Calculated properties

orthorhombic Co₂PdCu₃Sn₂ (space group No. 69) | HISS | density of states within about 0.4 eV of the Fermi energy 0.229 states/eV per atom | spin polarisation near the Fermi level -6.35 % | maximum local spin moment 1.901 Bohr magnetons
tetragonal Sc₄AuGa₃ (space group No. 123), neutral antisite gold on the gallium sublattice (site 1 of 2), 32-atom supercell | GGA-PBEsol | density of states within about 0.4 eV of the Fermi energy 0.692 states/eV per atom
Sc2PBi (space group P63/mmc), As substituting for Bi, 1 in 8 | HSE | density of states within about 0.4 eV of the Fermi energy 0.245 states/eV per atom
rhombohedral BaSr₂Cu (space group No. 160), neutral vacancy on the strontium sublattice (site 2 of 2), 28-atom supercell | HSE | density of states within about 0.4 eV of the Fermi energy 0.876 states/eV per atom
YPtPdIn (space group P63mc), neutral Pt vacancy, 32-atom cell | GGA-PBEsol | density of states within about 0.4 eV of the Fermi energy 0.532 states/eV per atom
rhombohedral HfTa₂Nb₂C₅ (space group No. 166) | r²SCAN | density of states within about 0.4 eV of the Fermi energy 0.280 states/eV per atom
monoclinic InGa₂B₂Sb₅ (space group No. 8), neutral interstitial copper atom, 30-atom supercell | LDA | density of states within about 0.4 eV of the Fermi energy 0.213 states/eV per atom
Ti2Cl3I3 (space group P-62m), Br substituting for I, 1 in 9 | rVV10 | density of states within about 0.4 eV of the Fermi energy 0.837 states/eV per atom
rhombohedral Rh₃S₈ (space group No. 148), phosphorus at the sulfur position (4-fold site), 1 out of 24 | LDA | density of states within about 0.4 eV of the Fermi energy 0.310 states/eV per atom
gray tin (elemental tin) | r2SCAN+SOC | density of states within about 0.4 eV of the Fermi energy 0.055 states/eV per atom
trigonal IrPt₄Ni₇ (space group No. 164) | HSE | density of states within about 0.4 eV of the Fermi energy 0.343 states/eV per atom | spin polarisation near the Fermi level -9.15 % | maximum local spin moment 1.219 Bohr magnetons
orthorhombic FePd₂Ni₅ (space group No. 55), aluminum at the iron position, 1 out of 4 | r²SCAN | density of states within about 0.4 eV of the Fermi energy 0.887 states/eV per atom | spin polarisation near the Fermi level -66.82 % | cell spin magnetic moment 26.4 Bohr magnetons | maximum local spin moment 3.244 Bohr magnetons
orthorhombic CaMoO₃, antimony at the calcium position, x_Sb = 12.5% | r²SCAN | density of states within about 0.4 eV of the Fermi energy 0.506 states/eV per atom
HfZr2Se3Te3 (space group P3m1) | rev-vdW-DF2 | density of states within about 0.4 eV of the Fermi energy 0.254 states/eV per atom
hexagonal HfIrGe (space group No. 186), neutral vacancy on the iridium sublattice, 36-atom supercell | r2SCAN+SOC | density of states within about 0.4 eV of the Fermi energy 0.497 states/eV per atom
orthorhombic Ti₂TaMoCo₈ (space group No. 25), zirconium at the titanium position (next to 12 Co, 2 Ta and 2 Ti), 1 out of 4 | v2-sregTM | density of states within about 0.4 eV of the Fermi energy 1.388 states/eV per atom | spin polarisation near the Fermi level -18.19 % | maximum local spin moment 0.608 Bohr magnetons
trigonal Hf₃CrAl₂C₂ (space group No. 156) | r2SCAN+rVV10 | density of states within about 0.4 eV of the Fermi energy 0.345 states/eV per atom | spin polarisation near the Fermi level 13.44 % | maximum local spin moment 2.094 Bohr magnetons
trigonal ordered PtSe₁.₄Te₀.₆ (space group No. 156), neutral vacancy on the platinum sublattice (site 2 of 5), 45-atom supercell | rev-vdW-DF2 | density of states within about 0.4 eV of the Fermi energy 0.346 states/eV per atom
tetragonal Ca₅Ge₃ (space group No. 140), neutral native germanium interstitial, 32-atom supercell | r²SCAN (remark: doubtful: the average over energy may be far from the value at the Fermi level itself, and can even change the other way) | density of states within about 0.4 eV of the Fermi energy 0.324 states/eV per atom
cubic Mo₇Ni (space group No. 229), platinum at the nickel position, 1 out of 4 | TM | density of states within about 0.4 eV of the Fermi energy 0.889 states/eV per atom
monoclinic Co₃PdNi₄ (space group No. 6) | HSE (remark: doubtful: the cells may be in different spin or electronic states, so their differences needn't come from the stated change) | density of states within about 0.4 eV of the Fermi energy 0.293 states/eV per atom | spin polarisation near the Fermi level -28.47 % | maximum local spin moment 2.123 Bohr magnetons
Y4Ga2SnGe3 (space group Cm) | HSE | density of states within about 0.4 eV of the Fermi energy 0.393 states/eV per atom | alloy formation enthalpy from the Immm parent compounds Y₂GaGe₂ and Y₂GaSn₂ 18.28 meV atom⁻¹
monoclinic Pd₃NiSi₄ (space group No. 6), gallium at the silicon position (site 2 of 4), 1 out of 16 | GGA-PBEsol | density of states within about 0.4 eV of the Fermi energy 0.278 states/eV per atom
cubic Co₂₁Ga₂B₆ (space group No. 225), phosphorus at the boron position, 1 out of 6 | r²SCAN | density of states within about 0.4 eV of the Fermi energy 0.901 states/eV per atom | spin polarisation near the Fermi level -56.38 % | cell spin magnetic moment 26.06 Bohr magnetons | maximum local spin moment 2.079 Bohr magnetons
orthorhombic Pt₂NiCu₅ (space group No. 47), neutral vacancy on the copper sublattice (site 3 of 4), 32-atom supercell | r²SCAN | density of states within about 0.4 eV of the Fermi energy 0.843 states/eV per atom
trigonal ScZrN (space group No. 156) | HSE | density of states within about 0.4 eV of the Fermi energy 0.496 states/eV per atom
V2MnSi6 (space group C222) | OFR2 | density of states within about 0.4 eV of the Fermi energy 0.356 states/eV per atom | spin polarisation near the Fermi level -29.26 % | maximum local spin moment 0.690 Bohr magnetons
CaNiSnGe2 (space group Fmm2) | GGA-PBEsol | density of states within about 0.4 eV of the Fermi energy 0.365 states/eV per atom
trigonal Sn₄S₆SeTe (space group No. 156), tantalum at the tin position (site 4 of 4), 1 out of 16 | HSE06+D3(BJ) | density of states within about 0.4 eV of the Fermi energy 0.127 states/eV per atom
trigonal HfZrSe₂Te₂ (space group No. 156) | HISS | density of states within about 0.4 eV of the Fermi energy 0.113 states/eV per atom
orthorhombic MgAg₂TeSe₄ (space group No. 74), neutral antisite selenium on the silver sublattice (site 1 of 2), 32-atom supercell | BLYP (remark: doubtful) | density of states within about 0.4 eV of the Fermi energy 0.300 states/eV per atom
tetragonal Fe₄Pt₃Ni₇ (space group No. 123), cobalt at the iron position (site 2 of 2), x_Co = 25% | r²SCAN | density of states within about 0.4 eV of the Fermi energy 0.905 states/eV per atom | spin polarisation near the Fermi level -60.25 % | cell spin magnetic moment 16.87 Bohr magnetons | maximum local spin moment 2.988 Bohr magnetons